DFT results

| formula | symmetry | case | method | remark | energy of formation [eV] |
|---|---|---|---|---|---|
| triclinic Ga7BAs4Sb4 | P1 | neutral Ga vacancy (site 1 of 7), 32 atoms per supercell, pure elements as reference | DFT (PBEsol) | doubtful | 1.42 |
| rhombohedral InGa3N2Sb2 | R3m | neutral Ga vacancy (next to 4 Sb), 32 atoms per supercell, pure elements as reference | DFT (PBEsol) | - | -1.02 |
| tetragonal Mg6RhAg | I4/mmm | neutral Rh vacancy, 72 atoms per supercell, pure elements as reference | r2SCAN meta-GGA | - | 1.50 |
| rhombohedral Sc3Ag3InSe8 | R-3m | neutral In on the Sc site, 30 atoms per supercell, pure elements as reference | SCAN+rVV10 | doubtful: it includes the strain energy of another functional's geometry | 3.22 |
| MnCoPdNi | P42/mmc | neutral Mn-on-Co antisite, 32-atom cell, from the pure elements | rVV10 | doubtful: it includes the strain energy of another functional's geometry | 0.30 |
| tetragonal InAl2BN4 | P-42m | neutral Al vacancy, 64 atoms per supercell, pure elements as reference | MS-PBEl | doubtful: it includes the strain energy of another functional's geometry | 6.58 |
| tetragonal In5Ga2As7 | I-4m2 | neutral Ga on the In site (site 1 of 3), 28 atoms per supercell, pure elements as reference | PET-MAD-S 1.6 (machine-learned potential) | - | -0.07 |
| tetragonal Y2IrPdC | P4/mmm | neutral Ir vacancy, 40 atoms per supercell, pure elements as reference | r2SCAN+SOC | - | 3.71 |
| tetragonal Ti2NbSi2 | P4/mbm | neutral Nb vacancy, 30 atoms per supercell, pure elements as reference | DFT (PBEsol) | - | 3.66 |
| monoclinic Sc2GeO5 | C2/c | neutral Sc vacancy (site 3 of 3), 48 atoms per supercell, pure elements as reference | optB88-vdW | doubtful: it includes the strain energy of another functional's geometry | 15.33 |
| monoclinic ScInGa2N4 | C2/m | neutral Ga on the Sc site, 32 atoms per supercell, pure elements as reference | r2SCAN-L | doubtful: it includes the strain energy of another functional's geometry | 3.86 |
| orthorhombic Na2HgBr4 | Cmmm | neutral interstitial Hg, 28 atoms per supercell, pure elements as reference | PBEsol+D3(BJ) | doubtful: it includes the strain energy of another functional's geometry | 0.40 |
| monoclinic Rb2KTlI4 | P2/m | neutral I vacancy (next to 1 K, 3 Rb and 2 Tl), 32 atoms per supercell, pure elements as reference | r2SCAN meta-GGA | - | 3.56 |
| tetragonal Mg3Pt2Au | P4/mmm | neutral Pt vacancy, 54 atoms per supercell, pure elements as reference | HSE06 hybrid DFT | doubtful: it includes the strain energy of another functional's geometry | 2.05 |
| hexagonal ZrFe6P4 | P-6m2 | neutral Fe on the P site (9-fold site), 33 atoms per supercell, pure elements as reference | HSE06 hybrid DFT | doubtful: it includes the strain energy of another functional's geometry | 6.37 |
| tetragonal Zr2MoRh | P4/mmm | neutral Mo vacancy, 32 atoms per supercell, pure elements as reference | r2SCAN meta-GGA | - | 1.77 |
| monoclinic Y2HfZrN4 | P2/m | neutral Y on the Hf site, 32 atoms per supercell, pure elements as reference | DFT (PBEsol) | - | 0.30 |
| cubic ZrCoZnIn | F-43m | neutral In on the Zn site, 32 atoms per supercell, pure elements as reference | DFT-LDA | doubtful: it includes the strain energy of another functional's geometry | 0.65 |
| cubic MgZrAuAg | F-43m | neutral Zr vacancy, 32 atoms per supercell, pure elements as reference | OFR2 | doubtful: it includes the strain energy of another functional's geometry | 1.81 |
| Ta2Pd9Au | P4/mmm | neutral Pd-on-Ta antisite, 24-atom cell, from the pure elements | r2SCAN meta-GGA | - | 1.99 |
| orthorhombic LiScTi2O6 | Pmc2_1 | neutral Li vacancy, 40 atoms per supercell, pure elements as reference | DFT (PBEsol) | - | 5.01 |
| tetragonal YTi2Al4 | I4/mmm | neutral N interstitial, 28 atoms per supercell, pure elements as reference | DFT-LDA | doubtful: it includes the strain energy of another functional's geometry | -2.76 |
| orthorhombic InGa2As3 | Pmm2 | neutral Ga vacancy (site 3 of 3), 24 atoms per supercell, pure elements as reference | DFT-LDA | doubtful: it includes the strain energy of another functional's geometry | 3.19 |
| monoclinic tungsten diphosphide | C2/m | neutral interstitial W, P-rich case, periodic cell with 36 atoms | HSE06 hybrid DFT | doubtful: it includes the strain energy of another functional's geometry | 5.38 |
| rhombohedral ScInTe2 | R3m | neutral Te vacancy (site 1 of 2), 28 atoms per supercell, pure elements as reference | MACE-MPA-0 (machine-learned potential) | - | 2.44 |
| tetragonal TaFe2Ni9 | P4/mmm | neutral Fe vacancy, 48 atoms per supercell, pure elements as reference | N12 | doubtful: it includes the strain energy of another functional's geometry | 1.56 |
| AgCu3V4O12 | Im-3 | neutral V-on-Cu antisite, 40-atom cell, from the pure elements | r2SCAN meta-GGA | doubtful: the cells may be in different spin or electronic states, so their differences needn't come from the stated change | -4.85 |
| orthorhombic CsRbHgSn | Amm2 | neutral interstitial Hg, 32 atoms per supercell, pure elements as reference | DFT-LDA | doubtful: it includes the strain energy of another functional's geometry | 0.06 |
| orthorhombic PtPd2Ni5 | Pmm2 | neutral Pd on the Ni site (site 5 of 5), 32 atoms per supercell, pure elements as reference | r2SCAN meta-GGA | - | 0.21 |
| tetragonal beryllium dihydride | I-42d | neutral F interstitial, 48 atoms per supercell, pure elements as reference | HSE06 hybrid DFT | doubtful: it includes the strain energy of another functional's geometry | -1.80 |
| rhombohedral Hf4InTe8 | R-3m | neutral Hf vacancy (site 1 of 2), 26 atoms per supercell, pure elements as reference | r2SCAN meta-GGA | doubtful | 2.35 |
| orthorhombic IrCo6Ni5 | Cmmm | neutral Ni on the Co site (next to 4 Co, 2 Ir and 6 Ni), 36 atoms per supercell, pure elements as reference | r2SCAN meta-GGA | - | 0.01 |